Calculations on Mo(CO)6 adsorbed on a full inhibitor layer of ethanol (bound by EtOH → C2H5O* + ½ H2; 6.7 per nm²) on pristine W(110) (1.48 nm² surface unit cell, gas-phase pressure of 10 Pa) with transition-state theory on rev-vdW-DF2//r2SCAN+rVV10 (remark: not checked against measurements; it binds more strongly between the inhibitors; with estimated vibrations) yield a log₁₀ of the equilibrium fractional surface coverage of the undissociated molecule at 250 °C, reactions excluded of -10.0.